At the r²SCAN+rVV10 level, Ga2TeSe (P-6m2) shows a formation energy of -0.5 eV per atom. At the r²SCANh level, RhVO4 (P21) shows a formation energy of -1.9 eV per atom. According to DFT (r2SCAN), RbNaLiTlF6 (P21) has a formation energy of -2.6 eV per atom. At the DFT (r2SCAN) level, Lu2Hf3Si4 (Pnma) shows a formation energy of -0.8 eV per atom. At the r²SCAN+rVV10 level, TbEr3Br6 (P2/m) shows a formation energy of -1.7 eV per atom. At the DFT (r2SCAN) level, Y2Zn2S5 (P-4m2) shows a formation energy of -1.7 eV per atom. According to r²SCAN+rVV10, Na6Ag4Mg5Si5O20 (Pc) has a formation energy of -2.4 eV per atom. At the hybrid DFT (HSE06) level, Li4AgAlAs2Se (Cccm) shows a formation energy of -0.8 eV per atom. According to DFT (r2SCAN), Ca2SnTe3 (I4/mmm) has a formation energy of -1.4 eV per atom. At the r²SCAN+rVV10 level, Cd9Te7Se2 (Cmc21) shows a formation energy of -0.6 eV per atom. At the DFT (r2SCAN) level, Be12GeSi8B3C9N3 (P63cm) shows a formation energy of -0.2 eV per atom. According to DFT (r2SCAN), W4Ni2Rh3Ir7 (P-4m2) has a formation energy of -0.2 eV per atom. At the DFT (r2SCAN) level, WOs3B6 (P-6m2) shows a formation energy of -0.3 eV per atom. According to r²SCAN+U, LiNiAlO4 (P4122) has a formation energy of -2.1 eV per atom. At the DFT (r2SCAN) level, WRe5Ga6Si6 (Pmm2) shows a formation energy of -0.2 eV per atom. At the DFT (r2SCAN) level, Y2Pt5Ga4 (Pnnm) shows a formation energy of -1.0 eV per atom. At the r²SCAN+rVV10 level, CdPt4S5 (I-4m2) shows a formation energy of -0.5 eV per atom. According to DFT (r2SCAN), NaMg2Zr5N4 (P-3m1) has a formation energy of -1.3 eV per atom. At the DFT (r2SCAN) level, HfIrGa5 (P4/mmm) shows a formation energy of -0.4 eV per atom. At the DFT (r2SCAN) level, CoPt (P63/mmc) shows a formation energy of -0.1 eV per atom. As measured, CoPt (P4/mmm) has a formation enthalpy of -26.8 kJ/mol (ordered). According to DFT (r2SCAN), Hf5Ru8Pt15B4 (P-6m2) has a formation energy of -0.7 eV per atom. According to DFT (r2SCAN), Ru2ZnAl2 (I4mm) has a formation energy of -0.5 eV per atom. According to r²SCAN+rVV10, Sc3RuBr4 (I4/m) has a formation energy of -1.4 eV per atom. According to DFT (r2SCAN), Y4Pd3 (I-43d) has a formation energy of -0.7 eV per atom.